Computed values

strontium titanium tin oxide (Sr2TiSnO6) (P4/m, no. 83) (-2.25% biaxial strain in the (110) plane) was studied in PBE, where its directional harmonic mean hole mass ⟨1/m_h*⟩⁻¹ equals 1.129 m0, its strain energy equals 14.62 meV per atom and its half-trace of the in-plane stress tensor (compression negative) equals -8.084 GPa.
indium gallium aluminum phosphide (InGaAl3P5) (Imm2, no. 44) (+2.4% biaxial strain in the (010) plane) was studied in PBE+D4, where its directional harmonic mean hole mass ⟨1/m_h*⟩⁻¹ equals 0.310 m0, its strain energy equals 12.63 meV per atom and its half-trace of the in-plane stress tensor (compression negative) equals 3.883 GPa.